- Zr5Te6 (P-3m1, No. 164), Pb_Zr center (site 4 of 4), 1 in every 15 substituted: DFT-PBEsol ΔE_sub 2.55 eV
- Cu3Sn (P6_3/mmc, No. 194), Pb_Cu center, 1 in every 18 substituted: DFT (LDA) density of states within about 0.4 eV of the Fermi energy 0.271 states/eV per atom
- MgZrSb(100) surface (P4/nmm, No. 129), slab thickness = 10.8 Å: HSE12+SOC (remark: doubtful: it includes the strain energy of another functional's geometry) surface energy σ 1.24 J/m^2
- WZnAl2(100) surface (I-4m2, No. 119), slab thickness = 7.4 Å: DFT-r2SCAN electron work function 4.27 eV
- CaAu2AgAl2(11-20) surface (P-3m1, No. 164), slab thickness = 8.9 Å: DFT-HSE06 theoretical electronic band gap 0.00 eV
- HfNiP (Pnma, No. 62), neutral Ni_P center, 24-atom supercell, referenced to the pure elements: DFT-HSE06 (remark: doubtful: it includes the strain energy of another functional's geometry) defect formation enthalpy ΔH_f 2.25 eV
- Ge7SbSSe6Te (P1, No. 1), two widely spaced dopants: rVV10 (remark: doubtful: the reference from which the result counts may be unsound) pair association energy (negative favors association) -0.051 eV
- Cd2Zn2STe3 (Pm, No. 6), neutral Te_Cd center (next to 1 S and 3 Te), 32-atom supercell, referenced to the pure elements: mBEEF (remark: doubtful: it includes the strain energy of another functional's geometry) defect formation enthalpy ΔH_f 3.07 eV
- CrMnAl2(110) surface (P4mm, No. 99), slab thickness = 8.2 Å: r2SCAN+rVV10 density of states within about 0.2 eV of the Fermi energy 0.479 states/eV per atom
- Ti2Nb4Mo8AlAg (C2/m, No. 12): DFT-r2SCAN mixing energy relative to TiNb2Mo4Al and TiNb2Mo4Ag in the R-3m structure -4.198 meV/atom
- LaZnAl(001) surface (C2/m, No. 12), slab thickness = 10.9 Å: DFT-PBEsol density of states within about 0.2 eV of the Fermi energy 0.616 states/eV per atom
- Hf3ZrC4 (P4/mmm, No. 123), neutral H_i center, 32-atom supercell, referenced to the pure elements: DFT-PBEsol defect formation enthalpy ΔH_f 0.67 eV
- Ta3Ru4Al(11-20) surface (R-3m, No. 166), slab thickness = 8.7 Å: DFT-PBEsol electron work function 4.71 eV
- Hf2Au8Zn (Immm), (001) surface, 12.7 Å film: DFT-PBEsol electron work function 4.25 eV
- Ni2CuAl5(11-20) surface (R3m, No. 160), slab thickness = 4.2 Å: DFT-r2SCAN mean nearest-neighbour (NN) spacing 2.456 Å, distance between the top and bottom atomic planes of the slab 2.911 Å, shortest interatomic distance 2.324 Å
- Nb4InB2P(11-20) surface (P-6m2, No. 187), slab thickness = 8.2 Å: DFT-r2SCAN electron work function 3.76 eV
- Rh3CuAl4 (Pmmm, No. 47): LDA (VWN) density of states within about 0.4 eV of the Fermi energy 0.364 states/eV per atom
- Cd5Hg2Se7 (P1, No. 1), neutral Hg_Se center (site 5 of 7), 28-atom supercell, referenced to the pure elements: DFT-HSE06 (remark: doubtful: it includes the strain energy of another functional's geometry) defect formation enthalpy ΔH_f 3.47 eV
- NbAlCo2 (I-4m2, No. 119): r2SCAN+rVV10 density of states within about 0.4 eV of the Fermi energy 0.727 states/eV per atom
- Sr2GeO4 (P2_1/c, No. 14), In_Ge center, 1 in every 4 substituted: DFT (LDA) net spin magnetisation per cell 1 μB, highest spin magnetic moment among all atomic sites 0.529 μB
- AlGeS3 (P-31m, No. 162): r2SCAN+D3(BJ) median photon energy of the optical transitions 6.237 eV
- Ti3Ni3Ge2Si(10-10) surface (P-62m, No. 189), slab thickness = 21.3 Å: BEEF-vdW electron work function 3.92 eV
- Ba5Bi2O2 (C2/m), (010) surface, 11.1 Å film: PBEsol+D3 (remark: doubtful: it includes the strain energy of another functional's geometry) surface energy σ 0.66 J/m^2
- Ge2SeTe (Pmc2_1, No. 26), 2D form, 2-layer slab: DFT-HSE06 (remark: doubtful: the cells may differ in a second way, such as a distortion that only some of them made, so their differences needn't come from the stated change) theoretical E_g (direct) 0.925 eV
- Ba2Pd4CuSn3 (P-4m2, No. 115): r2SCAN+SOC density of states within about 0.4 eV of the Fermi energy 0.548 states/eV per atom
- CrNi2(001) surface (I4/mmm, No. 139), slab thickness = 21.3 Å: DFT-r2SCAN surface energy σ 2.51 J/m^2
- V2Si2O7 (C2/m, No. 12), B_Si center, 1 in every 6 substituted: DFT-PBEsol ΔE_sub 0.80 eV
- Sr2Pt4Zn3In (P-4m2, No. 115), Ga_In center, 1 in every 4 substituted: r2SCAN+D3(BJ)-ATM ΔE_sub -0.38 eV
- TaCo7 (Fm-3m, No. 225), neutral Co_Ta center, in the tantalum-rich limit, using a cell of 32 atoms: OFR2 (remark: doubtful: it includes the strain energy of another functional's geometry) defect formation enthalpy ΔH_f 0.61 eV
- antifluorite Mg2Ge (Fm-3m, No. 225): OFR2 theoretical electronic band gap 0.30 eV [experiment: band gap 0.54 eV (antifluorite, 298 K)]
- PdAgTl2Cl6 (Fm-3m, No. 225), Pb_Tl center, 1 in every 8 substituted: DFT-r2SCAN density of states within about 0.4 eV of the Fermi energy 0.261 states/eV per atom
- Zr3Te (P4/mmm), S substituting for Te, 1 in 8: r2SCAN+SOC ΔE_sub -0.19 eV